Calculated properties

Calculations on the (In_Hf–F_O) defect complex in monoclinic HfO2 (charge -2, on the O site with 3 Hf at 2.04 to 2.14 Å, atom: Hf with 6 O at 2.00 to 2.33 Å and 1 F at 2.33 Å, 2.2 Å from the defect) with HSE06 ΔSCF on r²SCAN geometries (remark: such values missed their lab check, which had only other elements; the frozen core may make Hf's shifts 10 to 20% too large) yield a ΔBE(Hf 4f) vs. defect-free bulk of -0.53 eV.